Within r2SCAN+rVV10 shifted to the HSE06 gap, C14H7Cl2FN2O3 in P-1, no. 2 is found to have a n∞ of 1.83, an ε_inf of 3.33, a refractive index at a wavelength of 589 nm of 1.90, a long-wavelength birefringence of 0.292, a birefringence (λ = 589 nm) of 0.349 and an Abbe no. of 14.
Within r2SCAN+rVV10, HgBiAs in R3m, no. 160 (remark: metallic, and in good metals electrons carry most of the heat) is found to have a B/G of 2.04, a speed of longitudinal sound waves of 1.95 km/s, a transverse acoustic velocity of 1.06 km/s, an average speed of sound of 1.19 km/s, a Debye characteristic temperature of 114 K and a minimum lattice thermal conductivity of 0.24 W/(m·K).
Rb3InNp3S8 in R-3m, no. 166 was studied in r2SCAN+rVV10, where its absolute value of the nuclear quadrupole coupling constant of indium equals 3.38 MHz and its max. NQR freq. (In) equals 0.563 MHz.
Ra2TaMoO6 in Fm-3m was studied in r2SCAN+U, where its magnetic moment equals 0.00 μB per atom.